Simulation summary

crystal & space group & theory & reciprocal of the direction-averaged inverse hole effective mass [m_e] \\
\hline
Mg$_5$CaSb$_4$ & P$\bar{3}$m1, no. 164 & MS1 & 0.221 \\
PTaO4 & Cm & TASK & 1.865 \\